With r²SCAN+rVV10, we obtain for a Cl atom (bonded to Hf; Cl-Hf 2.37 Å; one of 2 alike) of intact adsorbed HfCl4 on bare Si(111), with adatoms and rest atoms (2×2) (θ = 0.65 nm⁻²) (remark: the real surface's full reconstruction is left out; partly dissociated, with a bond stretched by over 18%; at best metastable, as a reacted form is lower) a height z (z = 0 at the top heavy atom of the adsorbate-free surface) of 1.7 Å.
Calculations on a Hf atom (in C7H12HfNO; bonded to N, O and 5 C, and to 2 O of the surface) of the adsorbed product of the step O-Hf(C5H5)(NMe2)2* + H2O → O-Hf(C5H5)(NMe2)(OH)* + HNMe2 (earlier: HfCp(NMe2)3 binds at O-H and loses NMe2 as HNMe2) on amorphous HfO2 with 6.7 OH per nm² (coverage 0.84 per nm²) with r²SCAN+rVV10 (remark: one small patch, and a learned potential made the glass; the product may have lower forms) yield a height z (z = 0 at the top heavy atom of the adsorbate-free surface) of 0.4 Å.
Calculations on an F atom (bonded to Ga of the surface; F-surface Ga 1.78 Å) of reacted NF3 (split into N2 (with N from the slab, on Ga) and 3 × F (on Ga)) on bare, unpassivated (10-10) GaN (θ = 1.01 nm⁻²) with r²SCAN+rVV10 (remark: other products may be lower) yield a height z (z = 0 at the top heavy atom of the adsorbate-free surface) of 1.7 Å.
Calculations on an N atom (in C8H23HfN4; bonded to 2 C and Hf; N-C 1.45 Å, N-Hf 2.03 Å) of reacted Hf(NMe2)4 (split into C8H23HfN4 (on C) and H (on C)) on bare diamond(100) with an (2×1) reconstruction of symmetric dimers (θ = 0.99 nm⁻²) with r²SCAN+rVV10 (remark: other products may be lower) yield a height z (z = 0 at the top heavy atom of the adsorbate-free surface) of 3.4 Å.
With r²SCAN+rVV10, we obtain for an O atom (in C5MoO5; bonded to C; O-C 1.16 Å; one of 3 alike) of reacted Mo(CO)6 (split into C5MoO5 (on Pt) and CO (on Pt)) on uncovered (111) face of platinum (θ = 0.94 nm⁻²) (remark: other products may be lower) a height z (z = 0 at the top heavy atom of the adsorbate-free surface) of 3.1 Å.
With r²SCAN+rVV10, we obtain for an N atom (in C6H17N2Si; bonded to 2 C and Si, and to Si of the surface; N-C 1.50 Å, N-Si 2.06 Å, N-surface Si 1.81 Å) of reacted SiMe2(NMe2)2 (split into C6H17N2Si (on N and Si) and H (on N)) on clean (0001) surface of β-Si3N4 (θ = 0.67 nm⁻²) (remark: the surface is metastable, as it has a lower form; other products may be lower) a height z (z = 0 at the top heavy atom of the adsorbate-free surface) of 1.4 Å.
With r²SCAN+rVV10, we obtain for an F atom (bonded to Mo; F-Mo 1.83 Å; one of 2 alike) of intact adsorbed MoF6 on hydroxylated (001) face of anatase-phase TiO2 bearing 4.7 terminal OH groups per square nanometer (θ = 0.78 nm⁻²) (remark: the real surface's full reconstruction is left out; at best metastable, as a reacted form is lower) a height z (z = 0 at the top heavy atom of the adsorbate-free surface) of 2.1 Å.